[r²SCAN+rVV10] GaAs(100)-(2×2), ending in As dimers with one H each, surface Ga atom (bonded to 4 As; 1.6 Å below the surface's top heavy atom; one of 8 alike): shortest bond length Ga-As = 2.43 Å, longest bond length Ga-As = 2.51 Å